Simulation summary

At the SCAN+rVV10 level, Y3Ag2Al [P4/mmm] shows a mean atomic volume of 23.2 Å3/atom.
At the r2SCAN level, BeHg₃S₂Te₂ [R3m, No. 160] shows a mean atomic volume of 27.3 Å3/atom.
At the PET-MAD-S 1.6 (machine-learned potential) level, ScNi₄Au [F4̄3m, No. 216] (+1.2% [111] uniaxial strain) shows a mean atomic volume of 12.9 Å3/atom.
According to rVV10, Tl₂Ga₂S₃Te [P3m1, No. 156] (external pressure of 2 GPa) has a mean atomic volume of 26.5 Å3/atom.
At the PBEsol level, Mg₂Ni₃As [R3̄m, No. 166] shows a mean atomic volume of 13.3 Å3/atom.
According to PBEsol, AuLi4 [I4/mmm] has a mean atomic volume of 16.8 Å3/atom.
According to MACE-MPA-0 (machine-learned potential), Y₂PdGa [Amm2, No. 38] has a mean atomic volume of 23.3 Å3/atom.
According to LDA, CBrN [Pmmn, No. 59] (remark: doubtful: it relaxed to a cell whose proportions differ from the given one's by over 8%) has a mean atomic volume of 17.8 Å3/atom.